Crystal  Symmetry  Case  Theory  Lowest zone-centre optic mode frequency (negative when imaginary) [cm-1]
hexagonal TiHI  P6₃/mmc  -  SevenNet-0 (machine-learned potential)  -60.06
tetragonal SrSnTi₂O₆  I4̄2m  -  MACE-MPA-0 (machine-learned potential)  -155.2
orthorhombic CdZn₅Te₆  C222  -  MACE-MPA-0 (machine-learned potential)  28.43
YSi2NbO8  I-4  -  SevenNet-l3i5 (machine-learned potential)  157.4
NbMnCoAl  F-43m  -1% biaxial strain in the (001) plane  DFT-LDA  229.8
cubic AuScZn₂  Fm3̄m  -  revPBE  114.5
cubic PrN  Fm3̄m  +0.5% biaxial strain in the (001) plane  DFT (PBEsol)  252.0
Ba2SrTi3O9  Cm  -  MACE-MPA-0+D3(BJ) (machine-learned potential)  101.0